DFT results

SrLaAgSe3 (Pnma, #62), calculated at 300 K by r²SCAN+rVV10 -> a-axis phonon thermal conductivity κph 1.1 W/mK, κL,b 1.8 W/mK, lattice thermal conductivity κl in the c direction 0.91 W/mK